Calculated properties

According to r2SCAN on HSE06 geometries, B on Si's site next to Mg on Si's site in 4H-SiC (P63mc) (4H polytype, charge 0, spin 3/2, on the quasi-cubic site of Si and the quasi-cubic site of Si, about C1 symmetry, nucleus: C with 1 B at 1.67 Å, 2 Si at 1.88 to 1.89 Å and 1 Mg at 2.12 Å, with the most spin) (remark: the ground state is unsure) has an atomic spin population (Voronoi partitioning) of 0.551 electrons. According to HSE06, the Ta_Zr–N_O complex in baddeleyite (zirconium dioxide) (charge +1, spin 1/2, on the O site with 3 Zr at a mean 2.09 Å, about C1 symmetry, nucleus: Zr with 6 O at 2.03 to 2.26 Å and 1 N at 2.25 Å, 2.25 Å from the atom with the most spin) (remark: this charge is never the stable one) has an atomic spin population (Voronoi partitioning) of -0.008 electrons, an atomic s spin population ρ_s (PAW sphere) of -0.003 electrons and a d-orbital spin population in the atom's PAW sphere of -0.008 electrons. At the r2SCAN on HSE06 geometries level, Hf on La's site next to a vacancy of La in hexagonal La2O3 (P-3m1) (charge -1, spin 1/2, about C1 symmetry, nucleus: La with 7 O at 2.35 to 2.77 Å, 2.5 Å from the atom with the most spin) (remark: this charge is never the stable one; not fully relaxed) shows an atomic spin population (Voronoi partitioning) of 0.012 electrons. According to PBEsol on HSE06 geometries, the V_In–Se_P complex in indium(III) phosphide (charge -1, spin 1/2, about Cs symmetry, nucleus: P with 3 In at 2.51 to 2.53 Å, 4.02 Å from the atom with the most spin, mean of 2 alike) has an atomic spin population (Voronoi partitioning) of 0.039 electrons. According to r2SCAN on HSE06 geometries, the Y_Hf–La_Hf complex in o-hafnia (Pca21) (charge -1, spin 1/2, about C1 symmetry, nucleus: Y with 7 O at 2.14 to 2.40 Å, part of the defect, 2.23 Å from the atom with the most spin) (remark: this charge is never the stable one; the electron may be partly the host's own) has an atomic spin population (Voronoi partitioning) of -0.005 electrons. According to r2SCAN on HSE06 geometries, the V_N–B_N complex in hexagonal boron nitride (at the measured lattice, charge 0, spin 1/2, about Cs symmetry, nucleus: B with 1 N at 1.49 Å and 1 B at 1.63 Å, 1.63 Å from the atom with the most spin) has an atomic spin population (Voronoi partitioning) of 0.224 electrons. According to DD-PBE0 on HSE06 geometries, the Y_Al–Y_Al complex in corundum (aluminum oxide) (charge +2, spin 1, about C1 symmetry, nucleus: Y with 9 O at 2.04 to 2.91 Å, part of the defect, 6.14 Å from the atom with the most spin) has an atomic spin population (Voronoi partitioning) of -0.005 electrons. At the PBEsol on HSE06 geometries level, the Sc_Hf–N_O complex in HZO (Pc) (polar orthorhombic phase, Hf and Zr in alternate (001) planes, charge +1, spin 1/2, on the O site with 2 Hf and 1 Zr at a mean 2.11 Å, about C1 symmetry, nucleus: Sc with 6 O at 2.00 to 2.27 Å and 1 N at 2.08 Å, part of the defect, 2.08 Å from the atom with the most spin) shows an atomic spin population (Voronoi partitioning) of 0.004 electrons. At the HSE06 level, Pt_Zn in zinc(II) oxide (charge -1, spin 1/2, about Cs symmetry, nucleus: Pt with 3 O at 2.04 to 2.29 Å and 2 Zn at 2.67 to 2.68 Å, part of the defect and with the most spin) shows an atomic spin population (Voronoi partitioning) of 0.611 electrons, an atomic s spin population ρ_s (PAW sphere) of 0.044 electrons, a p-projected spin magnetization within the atom's PAW sphere of 0.007 electrons and a d-orbital spin population in the atom's PAW sphere of 0.466 electrons. At the r2SCAN on HSE06 geometries level, the Ge_Al–Be_Al complex in aluminum nitride (charge +1, spin 1/2, about C1 symmetry, nucleus: Ge with 4 N at 1.87 to 1.88 Å, part of the defect, 3.75 Å from the atom with the most spin) shows an atomic spin population (Voronoi partitioning) of 0.000 electrons. At the r2SCAN on HSE06 geometries level, Si on C's site next to a vacancy of C in C (Fd-3m) (charge +1, spin 1/2, about C2h symmetry, nucleus: C with 4 C at 1.54 to 1.56 Å, 1.54 Å from the atom with the most spin, mean of 2 alike) shows an atomic spin population (Voronoi partitioning) of 0.000 electrons. According to PBEsol on HSE06 geometries, Ir_Sn in rutile stannic oxide (P42/mnm) (charge +2, spin 1/2, about D2h symmetry, nucleus: Sn with 6 O at 2.04 to 2.24 Å, 3.77 Å from the atom with the most spin, mean of 4 alike) has an atomic spin population (Voronoi partitioning) of 0.003 electrons. At the PBEsol on HSE06 geometries level, the O_As–Be_Ga complex in gallium(III) arsenide (charge -1, spin 1/2, about Cs symmetry, nucleus: Ga with 4 As at 2.44 to 2.46 Å, 4.06 Å from the atom with the most spin) (remark: this charge is never the stable one) shows an atomic spin population (Voronoi partitioning) of 0.024 electrons. According to PBEsol on HSE06 geometries, the Se_Si–N_Si complex in silicon (charge 0, spin 1/2, about C3v symmetry, nucleus: Si with 4 Si at 2.36 Å, 5.88 Å from the atom with the most spin, mean of 6 alike) (remark: the cell is far too small for this state; sensitive to the k-mesh) has an atomic spin population (Voronoi partitioning) of 0.007 electrons. At the PBEsol on HSE06 geometries level, the S_Ge–B_Ge complex in germanium (at the measured lattice, charge 0, spin 1/2, about Cs symmetry, nucleus: Ge with 4 Ge at 2.44 to 2.45 Å, 6.1 Å from the atom with the most spin) shows an atomic spin population (Voronoi partitioning) of 0.021 electrons. At the HSE06 level, the Mn_Ga–F_N complex in gallium(III) nitride (charge -1, spin 5/2, about C1 symmetry, nucleus: Mn with 3 N at 2.04 to 2.09 Å and 1 F at 2.09 Å, part of the defect and with the most spin) shows an atomic spin population (Voronoi partitioning) of 4.565 electrons, an atomic s spin population ρ_s (PAW sphere) of 0.033 electrons, a p-projected spin magnetization within the atom's PAW sphere of 0.061 electrons and a d-orbital spin population in the atom's PAW sphere of 4.314 electrons.